Q: What does r²SCAN give for substitutional Cl on the Ni sublattice at the Σ5 (210)/[001] STGB in fluorite NiSi2 (substituting for Ni 0.6 Å from the boundary plane, one solute atom per 1.30 nm²) (remark: not checked against measurements; the solute relaxes over 1 Å off that site)?
A: The segregation energy from a substitutional site in bulk NiSi2 (negative if bound) is -2.46 eV.